* wurtzite GaN [P63mc], Be on Ga's site next to Mn on Ga's site, charge +1, spin 1, about Cs symmetry, nucleus: Ga with 4 N at 1.93 to 2.03 Å, 3.22 Å from the atom with the most spin, mean of 2 alike: r²SCAN on HSE06 geometries CQ(⁶⁹Ga) 21.9 MHz, spin-up minus spin-down electron count in the atom's Voronoi cell 0.007 electrons